{"formula": "ScZrTaO₆ (scandium zirconium tantalum oxide)", "sg": "P3̄1c, no. 163", "case": "same cell size and shape as ScTiTaO₆", "xc": "r2SCAN", "electron effective mass [m_e]": 1.20}
{"formula": "Pd6CdSb", "sg": "P4/mmm", "case": "on the lattice of Pd6InSb", "xc": "WC", "N(E) within ~0.2 eV of E_F [states/eV per atom]": 0.670}